{"compound": "reaction Ni(iPr-amd)2(g) + 3/2 SiH3Cl(g) → NiSi(s) + 2 CH3CH(CH3)NC(CH3)NC(CH3)CH3(g) + 1/2 SiHCl3(g) + 3 H2(g)", "system": "iPr-amd: N,N'-diisopropylacetamidinate", "method": "ωB97M-V with measured sublimation enthalpies and rev-vdW-DF2's formation energy of the solid", "remark": "this method missed its lab check", "reaction enthalpy at 298 K [eV]": -0.66}
{"compound": "Mo(NH)(CO)₂* → MoN(CO)₂* + H* on the Mo/N-terminated β-Mo₂N(001) surface", "method": "RPBE//rev-vdW-DF2", "remark": "this method puts whole depositions too far uphill", "reaction energy (each species adsorbed separately) [eV]": 0.09}
{"compound": "clean, flat fcc Rh(111) surface", "system": "p(1×1) cell", "method": "r²SCAN", "remark": "not checked against measurements", "fraction of electrons reflected into another band": 0.29}
{"compound": "wurtzite AlN with Ca on 4.17% of the cation sites and Si on 4.17% of the cation sites", "system": "stress-free, one quasi-random Al44Ca2Si2N48 cell, uniform polarization reversal through the layered hexagonal structure", "method": "r2SCAN+rVV10", "remark": "not checked against measurements", "switching barrier [meV per formula unit]": 248.2, "energy of the reversed state relative to the start, with the dopants left in place [meV per formula unit]": 2.6, "spontaneous polarization (half the charge switched along c) [μC/cm²]": 133.6}
{"compound": "the reaction 2 Ni(tmeda)Cl2(g) + 8/7 SiH3CH3(g) → Ni2Si(s) + 2 tmeda(g) + 1/7 SiCl4(g) + 8/7 CH3(g) + 24/7 HCl(g)", "system": "tmeda: tetramethylethylenediamine", "method": "CCSD(T) with measured sublimation enthalpies and rev-vdW-DF2's formation energy of the solid", "reaction enthalpy at 298 K [eV]": 2.98}
{"compound": "the reaction Ru(acac)2* + H* → Ru(acac)* + Hacac* on Ru(0001)", "system": "Hacac: acetylacetone (enol), acac: acetylacetonate", "method": "rev-vdW-DF2", "remark": "this method puts whole depositions too far uphill", "reaction energy (each species adsorbed separately) [eV]": 0.80}
{"compound": "the gas-phase reaction Ga(OtBu)3 + NH3 → Ga(NH2)(OtBu)2 + tBuOH", "method": "ωB97M-V//PBE0-D3(BJ)", "remark": "not checked against measurements; the saddle lies below the separated products; the reactants first form a complex; the barrier from the reactants' complex may be much higher", "activation enthalpy at 298 K (one step, from separated reactants) [kJ/mol]": -23.2, "Gibbs energy of activation at 298 K and 1 bar (one step, from separated reactants) [kJ/mol]": 22, "Gibbs energy of activation at 500 K and 1 bar (one step, from separated reactants) [kJ/mol]": 53, "Gibbs energy of activation at 700 K and 1 bar (one step, from separated reactants) [kJ/mol]": 83}
{"compound": "amorphous In-Ga oxide (In:Ga = 3:1)", "system": "O atom (bonded to 3 In and 1 Ga at 1.86 to 2.25 Å), defect-free, quenched sample 4", "method": "r2SCAN with semicore states", "remark": "such values missed their lab check; a learned potential made the glass", "quadrupole coupling C_Q of ¹⁷O [MHz]": 2.87}